DFT results

Fe<sub>4</sub>La<sub>3</sub>SrO<sub>12</sub> in Pm by HSE06 => calculated VBM–CBM gap 0.00 eV
C<sub>17</sub>H<sub>11</sub>Cl<sub>2</sub>N<sub>3</sub>Zn in P-1 by HSE06 => calculated VBM–CBM gap 2.29 eV
CsMgCoH6 in P312 by HSE06 => calculated VBM–CBM gap 4.17 eV
CdRb<sub>2</sub>P<sub>2</sub>Se<sub>6</sub> in P2<sub>1</sub>/c by HSE06 => calculated VBM–CBM gap 2.84 eV; vs observed: band gap 2.58 eV (monoclinic)